1. ordered Na0.75Li0.25Cl (Pm-3m): PET-MAD-S 1.6+D3(BJ) (machine-learned potential) (remark: doubtful: the cell and its end members may not have kept one structure) enthalpy of mixing ΔH_mix from the Fm-3m end members NaCl and LiCl 23.35 meV/atom